Calculated properties

At the transition-state theory on r²SCAN+rVV10 level, the reaction O-H* + LaCp3 → O-La(C5H5)2* + CpH (LaCp3 = tris(cyclopentadienyl)lanthanum) at a full inhibitor layer of (dimethylamino)trimethylsilane (bound by SiMe3(NMe2) + H* → SiC3H9* + C2H7N; 2.8 per nm²), less one molecule per cell, on amorphous SiO2 with 4.1 OH/nm² (1.45 nm² cell, gas at 10 Pa) (remark: not checked against measurements; one patch of a glass that a learned potential made; the slab has a lower form; with estimated vibrations) shows a log10 of the net rate per site in s⁻¹, ignoring competing reactions (150 °C) of 1.4, a log10 of the net rate per site in s⁻¹, ignoring competing reactions (250 °C) of 0.7 and a log10 of the net rate per site in s⁻¹, ignoring competing reactions (350 °C) of 0.3. At the transition-state theory on optB88-vdW//r²SCAN+rVV10 level, WOCl4 adsorbed on a full inhibitor layer of aniline (bound by aniline → C6H6N* + ½ H2; 2.7 per nm²) on bare W(110) (1.48 nm² cell, gas at 10 Pa) (remark: not checked against measurements; each molecule is taken to wait as the bound ion; the adsorbed precursor is ionized, so this holds only at about one per cell; with estimated vibrations) shows a log10 of the equilibrium fractional coverage by the intact molecule, ignoring reactions (400 °C) of -0.2.